crystal, case, method, remark, result
rupture of the Si–N linkage of SiH(OH)2–NHSiH3 (a molecular model of silicon nitride) on reaction with the F⁻ ion in water, "3 further explicit waters, etchant at 1 mol/L, an alternative to the lowest path found, associative path", DLPNO-CCSD(T)/CBS//B3LYP-D4 plus ωB97M-V/SMD solvation, this method missed its lab check; ωB97M-V's Si-N barriers are far below those from measured etch rates, "ΔG‡(25 °C, largest rise from reactants or any earlier minimum) 71.5 kJ mol⁻¹"
Si-Si cleavage by aqueous HF/HCl in silicon modeled as the SiH(SiH3)2-SiH3 cluster, "3 further explicit waters, etchant at 1 mol/L, its parts already together, direct path with no adduct", LC-ωPBE-D3(BJ)/SMD//B3LYP-D4, this method missed its lab check, "ΔG‡(25 °C, largest rise from reactants or any earlier minimum) 142.0 kJ mol⁻¹; log10 of the pseudo-first-order Eyring rate constant per bond in s⁻¹ at 25 °C and 1 mol/L preassociated etchant -12.1"
aqueous-phase Si–N bond cleavage by H2O in the silicon nitride model cluster Si(OH)3-NH2, "4 further explicit waters, in pure water, an alternative to the lowest path found, associative path", ωB97M-V/C-PCM//B3LYP-D4, this method missed its lab check; ωB97M-V's Si-N barriers are far below those from measured etch rates, "ΔG‡(25 °C, largest rise from reactants or any earlier minimum) 68.2 kJ mol⁻¹"
the aqueous cleavage of the Si-O bond of Si(CH3)(OH)2-OSiH3 (a cluster model of a low-k organosilicate) by H3PO4 with H3O⁺, "3 further explicit waters, etchant at 1 mol/L, its parts already together, an alternative to the lowest path found, direct path with no adduct", ωB97M-V/C-PCM//B3LYP-D4, this method missed its lab check, "ΔG‡(25 °C, largest rise from reactants or any earlier minimum) 80.7 kJ mol⁻¹"
"Ge–Ge bond cleavage in Ge(GeH3)(OH)2-GeH3 (Ge cluster model) by H2O, assisted by HF, in aqueous solution", "3 further explicit waters, etchant at 1 mol/L, an alternative to the lowest path found, direct path with no adduct", LC-ωPBE-D3(BJ)/SMD//B3LYP-D4, this method missed its lab check; ωB97M-V's barriers for Ge and SiGe are far above those from measured etch rates, "ΔG‡(25 °C, largest rise from reactants or any earlier minimum) 158.3 kJ mol⁻¹"
Si–Si bond cleavage in the SiGe cluster model Si(GeH3)(SiH3)(OH)-SiH3 by F⁻ in aqueous solution, "3 further explicit waters, etchant at 1 mol/L, an alternative to the lowest path found, associative path", ωB97M-V/SMD//B3LYP-D4, this method missed its lab check, "ΔG‡(25 °C, largest rise from reactants or any earlier minimum) 70.1 kJ mol⁻¹"
the aqueous oxidation of the Ge-Si bond of GeH2(SiH3)-SiH3 (a cluster model of SiGe) by ClO⁻, "3 further explicit waters, etchant at 1 mol/L, one-step oxidation", PBE0-D3(BJ)/SMD//B3LYP-D4, this method missed its lab check; ωB97M-V's barriers for Ge and SiGe are far above those from measured etch rates, "ΔG‡(25 °C, largest rise from reactants or any earlier minimum) 50.1 kJ mol⁻¹; log10 of the Eyring rate constant per bond (s⁻¹) at 25 °C and 1 M etchant 4.0"
the aqueous cleavage of the Si-O bond of SiH3-OH by HF2⁻, "3 further explicit waters, etchant at 1 mol/L, associative path", PBE0-D3(BJ)/SMD//B3LYP-D4, this method missed its lab check, "ΔG‡(25 °C, largest rise from reactants or any earlier minimum) 57.2 kJ mol⁻¹; log10 of the Eyring rate constant per bond (s⁻¹) at 25 °C and 1 M etchant 2.8"
reaction of the F⁻ anion with Ga(OH)2(H2O)–OGa(OH)2(H2O) (model compound for Ga2O3) that cleaves the Ga–O linkage in water, "3 further explicit waters, etchant at 1 mol/L, a path on which the metal first binds the new group", r²SCAN-D4/SMD//B3LYP-D4, "this method missed its lab check; the metal has fewer neighbors than in many solids, so may react far more easily than its film; the metal may hold too few waters; ωB97M-V's barriers on metals are below measured ones; forms with a further bridge, which can be much lower, were left out", "ΔG‡(25 °C, largest rise from reactants or any earlier minimum) 28.1 kJ mol⁻¹; log10 of the Eyring rate constant per bond (s⁻¹) at 25 °C and 1 M etchant 7.9"
OH⁻ attack on a GeH2(OH)-TeGeH3 cluster representing GeTe with Ge–Te bond rupture in aqueous medium, "3 further explicit waters, etchant at 1 mol/L, an alternative to the lowest path found, associative path", ωB97M-V/SMD//B3LYP-D4, this method missed its lab check, "ΔG‡(25 °C, largest rise from reactants or any earlier minimum) 48.0 kJ mol⁻¹"
cleavage of the Si–H bond in the SiGe cluster model Si(GeH3)2(OH)-H by aqueous F⁻, "3 further explicit waters, etchant at 1 mol/L, an alternative to the lowest path found, associative path", ωB97M-V/SMD//B3LYP-D4, this method missed its lab check, "ΔG‡(25 °C, largest rise from reactants or any earlier minimum) 90.9 kJ mol⁻¹"
the aqueous cleavage of the Si-N bond of Si(CH3)2(NH2)-NHSiH3 (a cluster model of SiCN) by HF, "3 further explicit waters, etchant at 1 mol/L, an alternative to the lowest path found, associative path", r²SCAN-D4/SMD//B3LYP-D4, this method missed its lab check; ωB97M-V's Si-N barriers are far below those from measured etch rates, "ΔG‡(25 °C, largest rise from reactants or any earlier minimum) 71.9 kJ mol⁻¹"
Si-Si bond cleavage in Si(OH)3-SiH3 (a cluster model of silicon) by HF2⁻ in aqueous solution, "4 further explicit waters, etchant at 1 mol/L, associative path", r²SCAN-D4/SMD//B3LYP-D4, this method missed its lab check, "ΔG‡(25 °C, largest rise from reactants or any earlier minimum) 48.3 kJ mol⁻¹; log10 of the Eyring rate constant per bond (s⁻¹) at 25 °C and 1 M etchant 4.3"
the aqueous cleavage of the Si-N bond of SiH(NH2)2-NHSiH3 (a cluster model of hydrogen-rich nitride or polysilazane) by HF, "3 further explicit waters, etchant at 1 mol/L, associative path", r²SCAN-D4/SMD//B3LYP-D4, "this method missed its lab check; probably overstates the barrier, as another protonated group would leave first; ωB97M-V's Si-N barriers are far below those from measured etch rates", "ΔG‡(25 °C, largest rise from reactants or any earlier minimum) 57.7 kJ mol⁻¹; log10 of the Eyring rate constant per bond (s⁻¹) at 25 °C and 1 M etchant 2.7"
Sn–O bond cleavage in Sn(CH3)(OH)2-OSn(OH)2CH3 (tin-oxo photoresist cluster model) by H3PO4 in aqueous solution, "3 further explicit waters, etchant at 1 mol/L, an alternative to the lowest path found, a path on which the metal first binds the new group", ωB97M-V/SMD//B3LYP-D4, "this method missed its lab check; rough, as a constrained structure stands in for a saddle; the metal has fewer neighbors than in many solids, so may react far more easily than its film; the metal may hold too few waters; ωB97M-V's barriers on metals are below measured ones; forms with a further bridge, which can be much lower, were left out", "ΔG‡(25 °C, largest rise from reactants or any earlier minimum) 33.2 kJ mol⁻¹"
"the aqueous cleavage of the Si-N bond of SiH-NH at a corner of the cage Si4(NH)6, whose other corners bear H (a cluster model of silicon nitride) by F⁻", "3 further explicit waters, etchant at 1 mol/L, associative path", ωB97M-V/SMD//B3LYP-D4, this method missed its lab check; ωB97M-V's Si-N barriers are far below those from measured etch rates, "ΔG‡(25 °C, largest rise from reactants or any earlier minimum) 53.1 kJ mol⁻¹; log10 of the Eyring rate constant per bond (s⁻¹) at 25 °C and 1 M etchant 3.5; log k2 (Eyring, per bond, k2 in M⁻¹ s⁻¹, 25 °C, infinite dilution) 3.5"
"aq. HO2⁻ oxidation of Ge(SiH3)3-SiH3 (Ge-Si bond, cluster model for SiGe)", "3 further explicit waters, etchant at 1 mol/L, multistep oxidation", ωB97M-V/SMD//B3LYP-D4, this method missed its lab check; the vibrations don't confirm a saddle; a lower path may exist; ωB97M-V's barriers for Ge and SiGe are far above those from measured etch rates, "ΔG‡(25 °C, largest rise from reactants or any earlier minimum) 33.8 kJ mol⁻¹; log10 of the Eyring rate constant per bond (s⁻¹) at 25 °C and 1 M etchant 6.9; log k2 (Eyring, per bond, k2 in M⁻¹ s⁻¹, 25 °C, infinite dilution) 6.9"
hydrolysis of the Si–C bond in Si(CH2SiH3)2F-CH2SiH3 (a cluster model of SiC or SiCO) by water in aqueous solution, "3 further explicit waters, in pure water, associative path", r²SCAN-D4/SMD//B3LYP-D4, this method missed its lab check, "ΔG‡(25 °C, largest rise from reactants or any earlier minimum) 169.5 kJ mol⁻¹; common logarithm of the transition-state theory (TST) rate per bond per second in pure water at 25 °C -16.9"
aqueous cleavage of the Si-O bond of Si(OSiH3)2(OH)-OSiH3 (a cluster model of SiO2) by water (helped by acetic acid), "3 further explicit waters, etchant at 1 mol/L, an alternative to the lowest path found, associative path", ωB97M-V/C-PCM//B3LYP-D4, this method missed its lab check, "ΔG‡(25 °C, largest rise from reactants or any earlier minimum) 93.6 kJ mol⁻¹"
splitting of Y(OH)2(H2O)-OY(OH)2(H2O) (Y2O3 model cluster) at the Y–O bond by H2O2 (its O–O bond remaining unbroken) under aqueous conditions, "3 further explicit waters, etchant at 1 mol/L, a path on which the metal first binds the new group", PBE0-D3(BJ)/SMD//B3LYP-D4, "this method missed its lab check; the metal has fewer neighbors than in many solids, so may react far more easily than its film; the metal may hold too few waters; ωB97M-V's barriers on metals are below measured ones; forms with a further bridge, which can be much lower, were left out", "ΔG‡(25 °C, largest rise from reactants or any earlier minimum) 43.7 kJ mol⁻¹; log10 of the Eyring rate constant per bond (s⁻¹) at 25 °C and 1 M etchant 5.1"
aqueous-phase silicon–carbon bond oxidation of Si(OSiH3)3-CH3 (a model cluster for a low-dielectric-constant organosilicate) with H2O2 as the oxidant, "3 further explicit waters, etchant at 1 mol/L, an alternative to the lowest path found, one-step oxidation", PBE0-D3(BJ)/SMD//B3LYP-D4, this method missed its lab check, "ΔG‡(25 °C, largest rise from reactants or any earlier minimum) 161.7 kJ mol⁻¹"
the aqueous cleavage of the Si-O bond of Si(CH=CH2)(OH)2-OSiH3 (a cluster model of a low-k film or a silane's monolayer) by HF, "3 further explicit waters, etchant at 1 mol/L, associative path", PBE0-D3(BJ)/SMD//B3LYP-D4, this method missed its lab check, "ΔG‡(25 °C, largest rise from reactants or any earlier minimum) 53.3 kJ mol⁻¹; log10 of the Eyring rate constant per bond (s⁻¹) at 25 °C and 1 M etchant 3.5"
"aqueous cleavage of the Si-H bond of Si(OH)-H on an edge of a ten-atom cage cut from silicon and capped with H, as on a (100) face (a cluster model of silicon) by HF", "3 further explicit waters, etchant at 1 mol/L, associative path", LC-ωPBE-D3(BJ)/SMD//B3LYP-D4, this method missed its lab check, "ΔG‡(25 °C, largest rise from reactants or any earlier minimum) 68.4 kJ mol⁻¹; log10 of the Eyring rate constant per bond (s⁻¹) at 25 °C and 1 M etchant 0.8"
the aqueous cleavage of the Si-O bond of Si(OH)2F-OSiH3 (a cluster model of SiO2) by F⁻, "3 further explicit waters, etchant at 1 mol/L, associative path", ωB97M-V/C-PCM//B3LYP-D4, this method missed its lab check, "ΔG‡(25 °C, largest rise from reactants or any earlier minimum) 51.3 kJ mol⁻¹; log10 of the Eyring rate constant per bond (s⁻¹) at 25 °C and 1 M etchant 3.8"
acid hydrolysis of the Si–N bond in the silicon nitride cluster model Si(NH2)2F-NH2 by H3O⁺ in aqueous solution, "3 further explicit waters, etchant at 1 mol/L, a second alternative to the lowest path found, associative path", LC-ωPBE-D3(BJ)/SMD//B3LYP-D4, this method missed its lab check; ωB97M-V's Si-N barriers are far below those from measured etch rates, "ΔG‡(25 °C, largest rise from reactants or any earlier minimum) 57.5 kJ mol⁻¹"
wet-etch step in which HF in water breaks the Ge-Si bond of the SiGe cluster model GeH(SiH3)(OH)-SiH3, "3 further explicit waters, etchant at 1 mol/L, associative path", ωB97M-V/SMD//B3LYP-D4, this method missed its lab check; ωB97M-V's barriers for Ge and SiGe are far above those from measured etch rates, "ΔG‡(25 °C, largest rise from reactants or any earlier minimum) 156.5 kJ mol⁻¹; log10 of the Eyring rate constant per bond (s⁻¹) at 25 °C and 1 M etchant -14.6; log k2 (Eyring, per bond, k2 in M⁻¹ s⁻¹, 25 °C, infinite dilution) -14.6"
"the aqueous oxidation of the Ge-Si bond of GeH-Si at a corner of a ten-atom cage cut from silicon and capped with H, as on a (111) face, with Si elsewhere (a cluster model of SiGe) by HO2⁻", "3 further explicit waters, etchant at 1 mol/L, multistep oxidation", LC-ωPBE-D3(BJ)/SMD//B3LYP-D4, this method missed its lab check; ωB97M-V's barriers for Ge and SiGe are far above those from measured etch rates, "ΔG‡(25 °C, largest rise from reactants or any earlier minimum) 79.7 kJ mol⁻¹; log10 of the Eyring rate constant per bond (s⁻¹) at 25 °C and 1 M etchant -1.2"
the aqueous cleavage of the Sb-O bond of Sb(OH)2-OSb(OH)2 (a cluster model of the native oxide of a III-V compound of Sb) by HF, "3 further explicit waters, etchant at 1 mol/L, a second alternative to the lowest path found, associative path", PBE0-D3(BJ)/SMD//B3LYP-D4, "this method missed its lab check; rough, as a constrained structure stands in for a saddle", "ΔG‡(25 °C, largest rise from reactants or any earlier minimum) 42.2 kJ mol⁻¹"
aqueous cleavage of the Si-N bond of SiH2(NH2)-NHSiH3 (a cluster model of hydrogen-rich nitride or polysilazane) by F⁻, "3 further explicit waters, etchant at 1 mol/L, an alternative to the lowest path found, associative path", ωB97M-V/SMD//B3LYP-D4, "this method missed its lab check; rough, as a constrained structure stands in for a saddle; ωB97M-V's Si-N barriers are far below those from measured etch rates", "ΔG‡(25 °C, largest rise from reactants or any earlier minimum) 69.5 kJ mol⁻¹"
the aqueous cleavage of the Ge-O bond of GeH3-OH by HF2⁻, "3 further explicit waters, etchant at 1 mol/L, an alternative to the lowest path found, associative path", PBE0-D3(BJ)/SMD//B3LYP-D4, "this method missed its lab check; rough, as a constrained structure stands in for a saddle", "ΔG‡(25 °C, largest rise from reactants or any earlier minimum) 64.0 kJ mol⁻¹"
"reaction Ge(GeH3)2(OH)-GeH3 + OH⁻ (Ge-Ge cleavage, aqueous, Ge cluster model)", "3 further explicit waters, etchant at 1 mol/L, associative path", r²SCAN-D4/SMD//B3LYP-D4, this method missed its lab check; ωB97M-V's barriers for Ge and SiGe are far above those from measured etch rates, "ΔG‡(25 °C, largest rise from reactants or any earlier minimum) 69.0 kJ mol⁻¹; log10 of the Eyring rate constant per bond (s⁻¹) at 25 °C and 1 M etchant 0.7"
aqueous-phase scission of the Si-C linkage by OH⁻ in the Si(OSiH3)(OH)2-CH3 cluster representing an organosilicate low-κ dielectric, "3 further explicit waters, etchant at 1 mol/L, associative path", ωB97M-V/C-PCM//B3LYP-D4, "this method missed its lab check; B3LYP-D4 and ωB97M-V disagree, so the saddle may be misplaced", "ΔG‡(25 °C, largest rise from reactants or any earlier minimum) 127.4 kJ mol⁻¹; log10 of the Eyring rate constant per bond (s⁻¹) at 25 °C and 1 M etchant -9.5"